First-principles data

At the HSE level, PbMoF6 (P312) (+3% uniaxial strain along [0001]) shows a volume of 17.6 Å³/atom.